{"compound": "Hg6CdAs4Br6", "space_group": "Pa-3", "method": "r²SCAN+rVV10", "larger of the average electron and hole effective masses [m_0]": 2.46}